Calculated properties

CHGNet 0.3.0+D3(BJ) (machine-learned potential) run on In4Te2SeS (P3m1), -1% biaxial strain in the (0001) plane (remark: doubtful: it relaxed to a cell whose proportions differ from the given one's by over 8%) finished: average volume per atom = 30.7 Å³ per atom
DFT-PBEsol run on tetragonal Pb3ZrNb2O9 (P4mm), uniaxial [001] strain of -0.8% finished: average volume per atom = 13.6 Å³ per atom
PET-OMat-S (machine-learned potential) run on Ni2SbBr (P-4m2) finished: bulk elastic modulus = 54 GPa
DFT-PBEsol run on monoclinic MnFeCo2 (P2/m), (010)-plane biaxial strain: -1.2% (remark: doubtful) finished: mean density of states in a window of roughly ±0.2 eV centred on EF = 1.376 states/eV per atom
DFT (LDA) run on orthorhombic AgLiS (Cmcm), (010)-plane biaxial strain: +2% finished: longest Li bond length in the first coordination shell = 2.420 Å, strain perpendicular to the (010) plane = -1.495 %
revPBE+D3(BJ) run on Bi2S3, two-dimensional crystal finished: EA = 5.13 eV
MACE-MPA-0 (machine-learned potential) run on trigonal TiSi3C4 (P3m1) finished: average volume per atom = 11.3 Å³ per atom
DFT (LDA) run on monoclinic ordered Hf0.5Ti0.5Br4 (P2) (remark: doubtful: it includes the strain energy of another functional's geometry) finished: formation energy from the elements = -1.62 eV atom⁻¹
DFT-PBEsol run on cubic ScPb2AsS6 (Fm-3m) finished: mean density of states in a window of roughly ±0.2 eV centred on EF = 0.551 states/eV per atom
PBE+D3(BJ) run on hexagonal ZrReS4 (P-6m2), (0001)-plane biaxial strain: -0.5% finished: strain perpendicular to the (0001) plane = 0.090 %
PET-MAD-S 1.6 (machine-learned potential) run on trigonal CuGaSSe (P-3m1) (remark: doubtful: it includes the strain energy of another functional's geometry) finished: formation energy from the elements = -0.29 eV atom⁻¹
HSE06@PBE run on trigonal Ge3N4 (P31c) finished: calculated min. direct gap = 3.408 eV
DFT-PBE run on SnPbSSe, two-dimensional crystal, biaxially strained in plane by +2.25% finished: reciprocal of the direction-averaged inverse hole effective mass = 0.246 mₑ, strain energy = 9.873 meV per atom, average in-plane stress (tensile positive) = 1.454 N/m
DFT-PBEsol run on rhombohedral Ti3V2N5 (R-3m), at p = 20 GPa finished: average volume per atom = 8.5 Å³ per atom
DFT-r2SCAN run on hcp Mg, (10-10)-plane biaxial strain: +3% finished: lowest optical phonon frequency at Γ (imaginary shown as negative) = 116.5 cm⁻¹
PBE+D3 run on rhombohedral InAlO3 (R-3c) finished: average volume per atom = 10.2 Å³ per atom
GFN1-xTB (tight binding) run on AlW7 (Cmmm) (remark: without LO-TO splitting) finished: maximum zone-center phonon frequency (no LO-TO splitting) = 279 cm⁻¹
r2SCAN+D4 run on cubic InP (F-43m) finished: G_VRH = 34.90 GPa, VRH Young's modulus = 89.55 GPa, C11 = 98.47 GPa, C12 = 53.87 GPa, C44 = 47.13 GPa [experimental value: shear modulus = 34 GPa, Young's modulus = 93.8 GPa (zincblende, isotropic polycrystal average), C11 = 102.2 GPa (single crystal, 298 K), C12 = 57.6 GPa (cubic ZnS structure), C44 = 45.6 GPa (298 K)]
PBE+D3(BJ) run on TiVS4 (P-3m1), on the lattice of TiSnS4 finished: mean nearest-neighbor separation = 2.441 Å, average distance from the V site to its 6 nearest neighbors = 2.427 Å
PBE+D3(BJ) run on rhombohedral ordered AlSe0.5S0.5 (R3m), at p = 3 GPa finished: a = 3.580 Å, cell parameter along the c axis = 45.94 Å, mass density = 3.224 g/cm³, mean nearest-neighbor separation = 2.357 Å, shortest bond length from Se to its first coordination sphere = 2.402 Å, longest Se bond length in the first coordination shell = 2.403 Å
DFT-PBE run on LuTaP2Cl2 (R-3m), at 6 GPa finished: a = 4.735 Å, cell parameter along the c axis = 17.19 Å, mass density = 7.296 g/cm³, mean nearest-neighbor separation = 2.564 Å, average distance from the Lu site to its 8 nearest neighbors = 2.771 Å
GW (G₀W₀@PBE) run on tetragonal ordered Ge0.5Sn0.5O2 (P-4m2), fixed HfSnO4 cell finished: calculated min. direct gap = 0.495 eV
DFT (LDA) run on K2Ca2AsBi (P4mm) finished: G_VRH = 10.64 GPa, VRH Young's modulus = 27.48 GPa, C11 = 44.28 GPa, C12 = 3.96 GPa, C13 = 16.04 GPa
DFT (LDA) run on tetragonal TlGaSeTe (P4mm) finished: mean density of states in a window of roughly ±0.2 eV centred on EF = 0.408 states/eV per atom, average vF = 6.471 10⁵ m/s
PET-OMAD-S+D3(BJ) (machine-learned potential) run on CaGa4O7 (C2/c), +1% biaxial strain in the (001) plane finished: strain energy = 1.375 meV per atom, mean in-plane stress (negative in compression) = 1.662 GPa
SevenNet-0 (machine-learned potential) run on tetragonal Rb2Sn2O5 (P4/mmm), uniaxial [100] strain of +1.2% finished: strain energy = 0.474 meV per atom, uniaxial normal stress (compression negative) = 0.787 GPa
DFT-PBEsol run on Li2Ag4ZnPb (R-3m), -3.6% biaxial strain in the (0001) plane finished: mean density of states in a window of roughly ±0.2 eV centred on EF = 0.291 states/eV per atom
WC+SOC run on Th2AlH4 (I4/mcm) finished: mean density of states in a window of roughly ±0.4 eV centred on EF = 0.316 states/eV per atom
DFT-PBE run on rhombohedral CaZrPd4As2 (R-3m), at p = 2 GPa finished: mean density of states in a window of roughly ±0.2 eV centred on EF = 0.160 states/eV per atom
DFT-PBE run on AgIn4 (I4/mmm) finished: mean density of states in a window of roughly ±0.2 eV centred on EF = 0.396 states/eV per atom, G_VRH = 3.84 GPa, VRH Young's modulus = 11.14 GPa, C11 = 47.28 GPa, C12 = 29.31 GPa, C13 = 37.89 GPa
GFN1-xTB (tight binding) run on rhombohedral B2NP (R3m), uniaxial [0001] strain of +1.6% finished: strain energy = 3.798 meV per atom, uniaxial normal stress (compression negative) = 8.418 GPa
DFT-PBEsol run on tetragonal K2PdPbO4 (I-4m2), fixed Ag2PdPbO4 cell finished: calculated electronic band gap = 0.00 eV